Simulation summary

r2SCAN on r2SCAN+rVV10 geometries run on a free-standing (10-10) film of 6 cation layers cut from wurtzite (P63mc) AlN, 3×2 cell, bare, doped with 1 Y for Al per 92 Å² cell, dopants in the middle layers (remark: not checked against measurements) finished: solution energy (taking up rock-salt YN and giving off wurtzite AlN) = 2.156 eV per Y, magnitude of the change on doping in the vacuum-level step = 0.08 eV
r2SCAN+rVV10 run on freestanding ZrO2 membrane with (101) faces and 6 cation layers, derived from the tetragonal P42/nmc polymorph, indexed on a 3.6 × 3.6 × 5.2 Å cell, with 2 H2O taken up on each face, doped with 2 Y for Zr and 1 O vacancy per 45 Å² cell, dopants in the outermost cation layer (remark: not checked against measurements) finished: solution energy (taking up bixbyite Y2O3 and giving off monoclinic ZrO2) = -0.667 eV per Y
one-shot HSE06 on r2SCAN+rVV10 orbitals and geometries run on freestanding rutile-type TiO2 (P42/mnm) nanosheet with (110) faces and a thickness of 6 cation layers, 2×1, bare, 1 Y for Ti and 1 interstitial H per cell (38 Å²), dopants in the middle layers of the film (remark: not checked against measurements) finished: solution energy (taking up bixbyite Y2O3 and H2O and giving off rutile TiO2) = 0.834 eV per Y